At the HSE level, the point defect F_O in a-O60La20Al20 (mean over sites) (remark: this method missed its lab check; a learned potential made the glass; only 3 of 6 sites gave a value) shows a vertical level above valence band (charge -1 to 0) of 2.54 eV and a vertical level below conduction band (charge -1 to 0) of 2.69 eV.

According to HSE, Sn on Si's site in amorphous La2Si2O7 (mean over sites) (remark: this method missed its lab check; a learned potential made the glass) has a vertical level above valence band (charge -2 to -1) of 1.42 eV and a vertical level below conduction band (charge -2 to -1) of 4.41 eV.